DFT results

SevenNet-0 (machine-learned potential) predicts that hexagonal Mg1 Ni4 Pb1 Si2 [P-6m2] (remark: doubtful: it relaxed to a cell whose proportions differ from the given one's by over 8%) has a bulk modulus K of 83 GPa.
RPBE gives cubic ordered MnHg0.5Cd0.5 [Fm-3m] (under uniaxial strain of +2.4% in the [111] direction) a DOS within ~0.2 eV of EF of 0.557 states/eV per atom, an average electron speed at the Fermi level of 4.288 10⁵ m/s and a largest atomic spin magnetic moment of 3.726 μB.
SevenNet-0 (machine-learned potential) predicts that trigonal Bi1 La1 Lu2 O6 [P-3m1] has a frequency of the lowest Γ-point optical mode (negative values denote imaginary frequencies) of -25.76 cm⁻¹.
HSE06 gives a two-dimensional crystal of S1 Se1 Sn1 Zn1 (in-plane uniaxial ε = +1%, ⊥ shortest lattice translation) a calculated VBM–CBM gap of 0.72 eV.
LDA predicts that FeSe [P4/nmm] (remark: doubtful) has a formation energy per atom of -0.25 eV atom⁻¹. In the lab, it shows a formation enthalpy of -69 kJ/mol (298 K).
PET-OMat-S (machine-learned potential) predicts that a two-dimensional crystal of ordered In0.5Ga0.5Te has a frequency of the lowest Γ-point optical mode (negative values denote imaginary frequencies) of 37.25 cm⁻¹.
GW (G₀W₀@PBE) gives orthorhombic ordered Mg0.5Zn0.5F2 [Cmmm] (under +3% shear between [010] and [001]) a calculated VBM–CBM gap of 8.77 eV.
PET-OMat-S (machine-learned potential) predicts that trigonal ordered In0.5Ga0.5N [P3m1] (50% unlike-species pairs, P3m1 ordering) has an atomic volume of 13.9 Å3/atom.
PBEsol predicts that Ta3NbO10 [Amm2] has an a-axis length of 7.143 angstrom, a unit-cell parameter b of 7.135 angstrom, a lattice parameter c of 9.468 angstrom, a density ρ of 5.477 g/cc, a ⟨dNN⟩ of 1.866 angstrom and a shortest Nb nearest-neighbour distance of 1.855 angstrom.
TASK predicts that orthorhombic As1 B3 Sb2 [Imm2] has an electron effective mass m* of 0.28 mₑ.
PBE gives Mg4ZrN4 [P-43m] (+1% biaxial strain in the (001) plane) a low-frequency dielectric constant of 12.6.
PBE predicts that a two-dimensional crystal of ordered NiSe0.5Te0.5 (+2.4% uniaxial strain along the shortest lattice vector, other dimensions fixed) has a DOS within ~0.2 eV of EF of 0.979 states/eV per atom, a strain energy of 2.628 meV/atom and a uniaxial stress (tension positive) of 1.091 N/m.
PBEsol predicts that θ-Al2Cu [I4/mcm] has a DOS within ~0.2 eV of EF of 0.339 states/eV per atom, an intraband plasma frequency ωp (isotropic average) of 8.806 eV, an ab-plane unscreened plasma frequency of 8.649 eV, an unscreened plasma frequency along c of 9.113 eV, a product of resistivity and electron mean free path, averaged over directions of 7.475 10⁻¹⁶ Ω m² and a ρλ figure of merit for basal-plane transport of 7.896 10⁻¹⁶ Ω m².
r²SCAN predicts that half-Heusler titanium cobalt antimonide (at 2 GPa) has an electron effective mass m* of 2.00 mₑ.
HSE06@PBE gives rhombohedral ordered Mg0.5Zn0.5GeO3 [R3] (+4.5% equibiaxial strain in (0001), other strain components zero) a calculated VBM–CBM gap of 3.81 eV.
PET-OMat-S (machine-learned potential) gives tetragonal Nb1 O6 Sr2 V1 [P4/mmm] (under biaxial strain of -2.25% in the (001) plane) an atomic volume of 12.7 Å3/atom.
HSE06@PBE gives trigonal S5 Se1 Zn6 [P3m1] (-3% equibiaxial strain in (0001), other strain components zero) a calculated lowest direct band-gap energy E_dir of 2.868 eV.
SevenNet-0 (machine-learned potential) predicts that tetragonal ordered Ge0.75Si0.25 [P-4m2] has a VRH shear modulus G of 23.69 GPa, a Hill-averaged Young's modulus of 62.63 GPa, an elastic stiffness constant C11 of 90.35 GPa, an elastic stiffness constant C12 of 40.68 GPa, an elastic stiffness constant C13 of 43.89 GPa and an elastic stiffness constant C33 of 90.15 GPa.
Stillinger-Weber (force field) predicts that rhombohedral ordered Cd0.2Hg0.2Zn0.6S [R3m] (under biaxial strain of -2.25% in the (11-20) plane) has a strain energy of 10.14 meV/atom and an average in-plane normal stress (+ tensile, − compressive) of -3.420 GPa.
PBEsol predicts that a two-dimensional crystal of PbSeO3 (lead(II) selenite) (in-plane strain: -1.5%, biaxial) has a calculated lowest direct band-gap energy E_dir of 3.920 eV.
rigid-ion Morse (force field) gives tetragonal ordered Ba0.5Ca0.5ZrO3 [P4/mmm] a bulk modulus K of 182 GPa.
PBEsol gives monoclinic PdP2 (palladium diphosphide) [C2/c] (under biaxial strain of +0.5% in the (001) plane) (remark: without LO-TO splitting) a highest-frequency Γ mode without LO–TO splitting of 456 cm⁻¹.
PET-OMAD-S (machine-learned potential) gives orthorhombic Cl1 Ge1 Sb1 Sn1 [Amm2] a bulk modulus K of 54 GPa.
PBEsol predicts that GaAlSb2 [P3m1] has an atomic volume of 29.0 Å3/atom.
PBE0 predicts that Pd3Nb2Se8 [Pbam] has a calculated VBM–CBM gap of 1.78 eV.
PBE predicts that ScZnTlC2 [P-4m2] (at 20 GPa) has an atomic volume of 14.1 Å3/atom.
LDA predicts that tetragonal O1 Pb2 Se1 [P-4m2] has a formation energy per atom of -0.47 eV atom⁻¹.
PBEsol predicts that trigonal CuFeSe2 (copper iron diselenide) [P3m1] (+1.5% equibiaxial strain in (0001), other strain components zero) has a DOS within ~0.2 eV of EF of 1.066 states/eV per atom, an average electron speed at the Fermi level of 1.803 10⁵ m/s, a spin polarisation near the Fermi level of -39.66 % and a largest atomic spin magnetic moment of 3.129 μB.
PET-OMat-S (machine-learned potential) gives B2 RuTi (remark: without LO-TO splitting) a highest-frequency Γ mode without LO–TO splitting of 214 cm⁻¹.
PBEsol+U predicts that orthorhombic K2 O2 Zn1 [Immm] has an atomic volume of 17.3 Å3/atom.
r²SCAN gives a two-dimensional crystal of ordered GaTe0.5Se0.25S0.25 (remark: doubtful) an electron affinity (EA) of 3.93 eV.
PBE gives trigonal Cd2 Eu1 Sb2 [P-3m1] (at 6 GPa) (remark: doubtful) a DOS within ~0.2 eV of EF of 0.238 states/eV per atom and a spin polarisation near the Fermi level of 78.42 %.